At the RPA@PBEsol//r2SCAN+rVV10 level, adsorbed MoO2Cl2 on a bare monoclinic HfO2 (001) surface (adsorbed as the whole molecule, 0.95 per square nanometre) (remark: not checked against measurements; partly dissociated, with a bond stretched by over 18%; the surface is metastable, as it has a lower form; at best metastable, as a reacted form is lower in r2SCAN+rVV10; a bond of the surface opens) shows a ΔE_ads (negative means binding) of -3.65 eV.

According to DFT (LDA), w-ZnO with 4.17% La and 2.08% compensating vacancies on the cation sublattice (relaxed lattice parameters and positions (zero stress), one Zn45La2O48 SQS, no configurational averaging) (remark: not checked against measurements) has a squared thickness-mode coupling factor k_t² of 9.8 %.

At the rev-vdW-DF2 level, OOH adsorbed on Ru(0001) (remark: this method missed its lab check; a bond is so stretched that an adsorbate may be little more than its pieces; some starts fell apart, so it may be short-lived) shows a formation energy w.r.t. H2O(g) + H2(g) of 2.63 eV.

At the DFT-r2SCAN level, a H_i center in rhombohedral perovskite lanthanum aluminium oxide (charge state +1) (remark: such values missed their lab check, which had only other elements) shows an initial-state shift in Al 2p core-electron binding energy (ΔCEBE) from its perfect-crystal value, for a single atom 2.0 Å from the defect center of 0.36 eV, an initial-state shift in Al 2p core-electron binding energy (ΔCEBE) from its perfect-crystal value, for a single atom 2.4 Å from the defect center of 0.22 eV, a La 3d binding-energy shift from the defect-free crystal in the initial-state approximation (average of 2 atoms 2.4 Å from the defect center) of 0.06 eV, an initial-state La 3d BE shift vs. pristine bulk (one atom at 3.3 Å from the defect center, lower-valued of 2 distinct environments there) of 0.16 eV, an initial-state La 3d core-level binding energy shift relative to the pristine crystal for an atom 3.3 Å from the defect center (higher value of 2 inequivalent site types at that distance) of 0.23 eV and an initial-state shift in Al 2p core-electron binding energy (ΔCEBE) from its perfect-crystal value, for a single atom 3.4 Å from the defect center of 0.22 eV.

At the DFT (LDA) level, a 4-layer stack of H-MoTe2 in AbA BcB CaC AcA stacking (sites lettered from the bottom, anions in capitals) (remark: not checked against measurements) shows a VBM relative to the vacuum level above of -5.004 eV and a conduction band edge Ec relative to the vacuum level on the upper side of -4.260 eV.

According to DD-PBE0, Cl on O's site in amorphous In-Ga-Zn oxide (In:Ga:Zn = 3:2:1) (at an O site originally bonded to Zn at 2.01 Å, In at 2.04 Å, In at 2.10 Å) (remark: a learned potential made the glass; not checked against measurements; one site in one model) has an O vacancy filling energy relative to ½Cl2 (q = 0 empty, q = +1 filled, EF at the CBM, negative if exothermic) of -1.31 eV and an O vacancy filling energy relative to ½Cl2 (q = +2 empty, q = +1 filled, EF at the CBM, negative if exothermic) of -1.93 eV.

At the RPBE on r2SCAN+rVV10 geometries level, an orthorhombic (Pca2_1) Hf0.5Zr0.5O2(001) ferroelectric capacitor with Ta-terminated TaN(111) electrodes at zero bias (8 cation planes thick, ordered alloy, rock-salt TaN strained to fit the film, abrupt single-domain model, polarization counted from cubic fluorite, polarized from bottom to top, with one O moved from the film's outermost layer into the electrode at the top interface, one per 79 Å², neutral cell) (remark: not checked against measurements; an electrode reconstructed; the vacancy moved or changed its form; the defect is spread over several sites; an unfinished lab check has two electrodes in the wrong order) shows an O transfer energy from the film into the electrode of 1.30 eV.

According to HSE06 (relaxed in HSE06), a single H2O inserted into amorphous In-Ga-Zn oxide (1:3:6 cation ratio) as an intact molecule or an OH pair (at a site beside a void where it rests at charge 0 as two hydroxyls, with O bonded to Ga at 1.94 Å, Zn at 1.97 Å, Zn at 2.25 Å, and O bonded to Zn at 1.95 Å, Zn at 1.97 Å, Fermi level at the conduction band minimum, against water vapour) (remark: a learned potential made the glass; not checked against measurements, and a related check on crystals missed; without dispersion; one site in one model) has a formation energy of the defect in the 0 charge state of -0.60 eV.

At the DFT-r2SCAN level, a Zn atom (bonded to 4 O; to 3 O without the defect; 3.63 Å from the defect) at an O vacancy holding one H (charge -1; as H on metal; the missing O was bonded to 4 Zn; nearest metals Zn at 1.8 Å, Zn at 1.8 Å, Zn at 2.2 Å, Zn at 2.7 Å and Zn at 3.3 Å) in a-GaZnO (Ga:Zn = 1:5) (remark: such values missed their lab check; a learned potential made the glass; metals trap two of the electrons, and in HSE06 such forms are almost never as stable as charge +1) shows a C_Q (e²qQ/h) of ⁶⁷Zn of 21.8 MHz and an electric field gradient asymmetry parameter of 0.14.

At the r2SCAN with spin–orbit coupling + Boltzmann transport with a constant mean free path level, Hf3Si2 (P4/mbm) (at the r2SCAN equilibrium geometry) (remark: the same calculation in r2SCAN missed its lab check) shows an apparent carrier concentration from the magnitude of the mean Hall coefficient at 295 K of 5.22 ×10²² cm⁻³ and a Hall mobility per nanometre of carrier mean free path (T = 295 K) of 0.789 cm² V⁻¹ s⁻¹.

According to RPBE//rev-vdW-DF2, the reaction O2* → 2 O* on Rh(111) precovered with 9.9 O per nm² (1.01 nm² cell) (remark: the layer rearranges into a higher form than its reference, and a lower one may exist; the search may have missed a lower arrangement of the layer; any barrier to entering the layer is left out) has an apparent activation barrier, referenced to the gas-phase reactant of 1.09 eV.

According to ωB97M-V//ωB97X-D3(BJ), gaseous TaMeCl4 (name: tetrachloro(methyl)tantalum) has a Cl 3p character of the vertically ionized orbital of 46 %, a C 2p character of the vertically ionized orbital of 35 %, a Ta 5d character of the vertically ionized orbital of 11 % and a root-mean-square radius of the orbital emptied on vertical ionisation of 2.1 Å.